Simulation summary

Formula & Case & Method & Remark & Result \\
\hline
am-InGaZnO4 & O atom (neighbours Ga at 1.89 Å (which has 4 O), Ga at 1.92 Å (4 O), In at 2.20 Å (5 O), Zn at 2.20 Å (5 O); 2.54 Å from the defect) at an O vacancy (charge +2; the missing O was bonded to 3 In and 1 Ga; nearest metals Ga at 2.2 Å, In at 2.2 Å, In at 2.3 Å, In at 2.6 Å and Ga at 3.4 Å), 1 eV broadening, energy scale calibrated to ZnO's measured peak & LAK with a full core hole on r²SCAN geometries & such values missed their lab check; a learned potential made the glass & O K-edge onset energy (σ = 0.25 Mb) 532.41 eV; normalized first moment of the O K-edge XAS spectrum over 528–548 eV 538.78 eV; energy position of peak 1 of 4 in the O K-edge X-ray absorption near-edge structure 533.8 eV; E_peak (O K-edge XAS, 2nd of 4 peaks) 536.7 eV; O K-edge photoabsorption peak location (no. 3 of 4) 539.3 eV; position of the 4th of 4 absorption peaks at the O K edge 545.0 eV \\
a-In-Zn-O (cation ratio In:Zn = 1:1) & O atom (neighbours Zn at 1.89 Å (which has 4 O), Zn at 1.98 Å (4 O), In at 2.04 Å (6 O), In at 2.15 Å (6 O)), defect-free, quenched sample 4, 1 eV broadening, energy scale calibrated to ZnO's measured peak & r²SCAN with half a core hole & such values missed their lab check; a learned potential made the glass & O K-edge onset energy (σ = 0.25 Mb) 532.22 eV; normalized first moment of the O K-edge XAS spectrum over 528–548 eV 538.90 eV; energy position of peak 1 of 2 in the O K-edge X-ray absorption near-edge structure 534.1 eV; E_peak (O K-edge XAS, 2nd of 2 peaks) 537.4 eV \\
amorphous indium gallium zinc oxide with an atomic ratio of In:Ga:Zn = 4:1:1 & O atom (neighbours Ga at 1.85 Å (which has 5 O), In at 2.07 Å (6 O), In at 2.17 Å (6 O)), defect-free, quenched sample 4, 1 eV broadening, energy scale calibrated to ZnO's measured peak & r²SCAN with a full core hole & such values missed their lab check; a learned potential made the glass & O K-edge onset energy (σ = 0.25 Mb) 532.30 eV; normalized first moment of the O K-edge XAS spectrum over 528–548 eV 538.47 eV; energy position of peak 1 of 2 in the O K-edge X-ray absorption near-edge structure 534.0 eV; E_peak (O K-edge XAS, 2nd of 2 peaks) 538.7 eV \\
amorphous In-Ga-Zn oxide (In:Ga:Zn = 4:2:3) & O atom (neighbours Zn at 2.01 Å (which has 4 O), In at 2.12 Å (5 O), In at 2.21 Å (6 O), In at 2.33 Å (6 O)), defect-free, quenched sample 1, 1 eV broadening, energy scale calibrated to ZnO's measured peak & r²SCAN with a full core hole & such values missed their lab check; a learned potential made the glass & O K-edge onset energy (σ = 0.25 Mb) 531.64 eV; normalized first moment of the O K-edge XAS spectrum over 528–548 eV 538.11 eV; energy position of peak 1 of 2 in the O K-edge X-ray absorption near-edge structure 533.4 eV; E_peak (O K-edge XAS, 2nd of 2 peaks) 536.4 eV \\